Calculations on a polar-face SiO2/4H-SiC structure with one O atom near the interface replaced by N (0.9 Å into the amorphous SiO2 from interface 1, the Si face (0001) of 4H-SiC against SiO2, site bonded to 2 Si) with TASK (remark: one site in one model; one charge is only metastable; its rebonding leaves an atom further out short of a bond; not converged with the cell's size; the same calculation in HSE06 missed its lab check) yield a transition level above valence band of 4H-SiC (+2/+1) of -0.53 eV.